Computed values

Task: estimate the r²SCAN+rVV10 result for tetrakis(dimethylamido)zirconium adsorbed on a full inhibitor layer of acetic acid (bound by AcOH + OH* → C2H3O2* + H2O; 3.4 per nm²), less one molecule per cell, on amorphous SiO2 with 4.1 OH per nm² (1.45 nm² cell) (remark: not checked against measurements; one patch of a glass that a learned potential made; the slab has a lower form).
Answer: adsorption energy of the intact molecule, negative when bound -1.01 eV